La$_3$As$_5$O$_{12}$ (I-43m) by r²SCAN → electron effective mass m* 1.50 m_e
(NH$_4$)(N$_3$) (ammonium azide) (Pmna) by r2SCAN+rVV10 → electron effective mass m* 1.40 m_e
Rb$_2$P$_2$S$_6$ (Immm) by r2SCAN+rVV10 → electron effective mass m* 0.90 m_e
V4O3F9 (P1) by r2SCAN+U → electron effective mass m* 16.00 m_e
Rb2Ca2NpO6 (C2/m) by r²SCAN → electron effective mass m* 20.00 m_e
TlTi2F7 (Cmmm) by r2SCAN+U → electron effective mass m* 6.30 m_e
Fe$_3$V(PO$_4$)$_4$ (Pm) by r2SCAN+U → electron effective mass m* 6.70 m_e
CuGaICl3 (P1) by r2SCAN+rVV10 → electron effective mass m* 0.53 m_e
Ce$_3$InS$_6$ (P2$_1$2$_1$2) by r²SCAN → electron effective mass m* 1.00 m_e
LiAgPuBr6 (P-31c) by r2SCAN+rVV10 → electron effective mass m* 10.00 m_e
Mo$_2$Br$_8$Cl (C2/m) by r2SCAN+U+rVV10 → electron effective mass m* 13.00 m_e
Gd5Mo2O12 (P1) by r2SCAN+U → electron effective mass m* 6.20 m_e
Mg$_2$Ga$_2$Se$_4$S (P-3m1) by r2SCAN+rVV10 → electron effective mass m* 0.17 m_e
Ac$_2$MoSbO$_8$ (P-1) by r2SCAN+U → electron effective mass m* 6.70 m_e
PdO$_2$ (palladium(IV) oxide) (Cmce) by r2SCAN+rVV10 → electron effective mass m* 0.87 m_e
TlPb$_2$CeBr$_8$ (P2/m) by r2SCAN+U → electron effective mass m* 23.00 m_e
CdMnBr$_4$ (P2/m) by r2SCAN+U+rVV10 → electron effective mass m* 0.38 m_e
SrIrO$_4$ (C2/c) by r²SCAN → electron effective mass m* 2.50 m_e
Fr$_2$MoOF$_5$ (I4mm) by r2SCAN+U → electron effective mass m* 11.00 m_e
ZnBeSe$_2$ (R3m) by r²SCAN → electron effective mass m* 0.35 m_e
Tl$_2$NiPd$_3$Se$_6$ (P-3m1) by r²SCAN → electron effective mass m* 0.30 m_e
SeO$_2$ (selenious anhydride) (P2$_1$2$_1$2$_1$) by r2SCAN+rVV10 → electron effective mass m* 1.80 m_e
ZnCr$_2$O$_6$ (C2/m) by r2SCAN+U → electron effective mass m* 7.00 m_e
Li$_8$ThO$_6$ (R-3) by r²SCAN → electron effective mass m* 0.71 m_e